First-principles data

Formula & Symmetry & System & Functional & Result \\
\hline
FeB-type TiSi & Pnma & +1.5% biaxial strain in the (010) plane & DFT-PBEsol & longest Ti–neighbour distance in the first coordination sphere 2.784 angstrom; lattice strain perpendicular to the (010) planes -1.046 % \\
Sr4MoFe3O12 & P4/mmm & +3% uniaxial strain along [100] & PET-OMat-S (machine-learned potential) & energy relative to the unstrained structure 7.016 meV per atom; uniaxial normal stress (compression negative) 5.932 GPa \\
Ba$_{3}$ZrTi$_{2}$S$_{9}$ & P4mm & - & DFT-r2SCAN & ΔE$_{f}$ -1.97 eV atom⁻¹ \\
PtCoCu2 & R3m & - & DFT-PBEsol & computed energy gap 0.00 eV \\